Crystal & Space group & Case & Functional & Result \\
\hline
C$_{12}$H$_{12}$NaO$_{12}$Tb & C222$_{1}$, orthorhombic & - & r2SCAN+rVV10 & exfoliation energy without layer relaxation 244.5 meV/Å²; basal spacing of the crystal 15.16 Å; closest interlayer contact distance 1.59 Å \\
Sn(SO3)2 & P21/c & interstitial H, in the growth that favours it most & r2SCAN with HSE06 band edges & defect formation energy at mid-gap 1.21 eV \\